Calculated properties

## GaAlSb2 [P-4m2], Zn on Ga's site, an ordered alloy, with the pure elements as reservoirs
hybrid DFT (HSE06) results
remark: not checked against measurements
defect formation enthalpy with the Fermi energy at midgap: 0.23 eV
q minimizing the formation energy E_f(q) at EF = Eg/2 above the VBM: -1 e
E_form at the VBM (q = -1): 0.78 eV

## ordered AlSb0.5As0.5 [P-4m2], S at the Sb position, an ordered alloy, with the pure elements as reservoirs
r2SCAN+rVV10 with HSE06 band edges results
remark: not checked against measurements
defect formation enthalpy with the Fermi energy at midgap: -1.20 eV
q minimizing the formation energy E_f(q) at EF = Eg/2 above the VBM: 1 e

## ordered Ga0.875Al0.125As [F-43m], Ar in an interstitial position, an ordered alloy, with the pure elements as reservoirs
r2SCAN with HSE06 band edges results
remark: a lower state may be missing; not checked against measurements
defect formation enthalpy with the Fermi energy at midgap: 4.74 eV
q minimizing the formation energy E_f(q) at EF = Eg/2 above the VBM: 0.00 e

## BiSbTe3 [P2/m], Ge at the Bi position, an ordered alloy, with the pure elements as reservoirs
hybrid DFT (HSE06) results
remark: an unsure finite-size correction; not checked against measurements
defect formation enthalpy with the Fermi energy at midgap: 0.40 eV
q minimizing the formation energy E_f(q) at EF = Eg/2 above the VBM: -1 e
E_form at the VBM (q = -1): 0.71 eV

## LiNbO3-type LiTaO3, Cu at the Ta position, with the pure elements as reservoirs
r2SCAN with HSE06 band edges results
remark: not checked against measurements
defect formation enthalpy with the Fermi energy at midgap: 10.07 eV
q minimizing the formation energy E_f(q) at EF = Eg/2 above the VBM: -2 e

## InAl3As4 [P-43m], Zr on In's site, an ordered alloy, with the pure elements as reservoirs
r2SCAN with HSE06 band edges results
remark: not checked against measurements
defect formation enthalpy with the Fermi energy at midgap: 0.24 eV
q minimizing the formation energy E_f(q) at EF = Eg/2 above the VBM: 1 e

## zinc-blende BAs, Ca at the B position, with the pure elements as reservoirs
r2SCAN with HSE06 band edges results
remark: not converged with the cell's size; not checked against measurements
defect formation enthalpy with the Fermi energy at midgap: 4.53 eV
q minimizing the formation energy E_f(q) at EF = Eg/2 above the VBM: -1 e

## ordered Mg0.25Zn0.75Se [P-43m], As in an interstitial position, an ordered alloy, with the pure elements as reservoirs
r2SCAN with HSE06 band edges results
remark: a lower state may be missing; not checked against measurements
defect formation enthalpy with the Fermi energy at midgap: 2.94 eV
q minimizing the formation energy E_f(q) at EF = Eg/2 above the VBM: 1 e